Sr2ScNbO6 (I4/m) was studied in r2SCAN meta-GGA, where its density equals 5.165 g/cm³, its mean distance to the nearest neighbour equals 2.123 Å, its lattice constant a equals 5.674 Å, its lattice constant c equals 8.172 Å and its mean distance from the Sc site to its 6 nearest neighbours equals 2.096 Å. Within HSE06 hybrid DFT, rhombohedral Ru2CoAl4 (R-3m, no. 166) is found to have a lowest optical phonon at the zone centre (negative if imaginary) of 115.6 cm⁻¹. Within SevenNet-l3i5 (machine-learned potential), Zr8Co6PdPt (P2/m) (remark: doubtful: it relaxed to a cell whose proportions differ from the given one's by over 8%) is found to have a lowest optical phonon at the zone centre (negative if imaginary) of 22.03 cm⁻¹. Within DFT-LDA, monoclinic ZnWS4 (C2/c, no. 15) (remark: doubtful: it includes the strain energy of another functional's geometry) is found to have a formation energy of -0.5 eV per atom.